{"compound": "a Ge vacancy near the interface of GeO2 on Ge(001)", "system": "0.1 Å into the amorphous GeO2 from interface 2, at a site bonded to 1 Ge + 3 O", "method": "r2SCAN", "remark": "one site in one model; shallow levels aren't counted; includes a wider rearrangement of the stack", "defect charge stable across the Ge bandgap [e]": 0.00}
{"compound": "an O vacancy with added 2 F near the interface of Al2O3 on Ge(001)", "system": "0.4 Å into the amorphous Al2O3 from interface 1, the upper (001) face of Ge against Al2O3", "method": "r2SCAN", "remark": "one site in one model; shallow levels aren't counted", "defect charge stable across the Ge bandgap [e]": 0.00}